DFT results

monoclinic AuP₂Sr₂ (space group C2/m) by r²SCAN+rVV10 => interband transition threshold 0.42 eV, solar absorptance α_s (opaque) 63 %, light transmittance τ_v of a 10 nm layer 36 %, hyperbolic bandwidth 0.00 eV, mean ε2 over 800–2500 nm (interband only, no Drude term) 4.2
monoclinic Ag₂Al₆F₃₄Sr₇ (space group C2/m) by r2SCAN => mean net atomic charge of Ag from Bader analysis 0.78 e, mean net atomic charge of Sr from Bader analysis 1.76 e, mean net atomic charge of Al from Bader analysis 2.64 e, mean net atomic charge of F from Bader analysis -0.87 e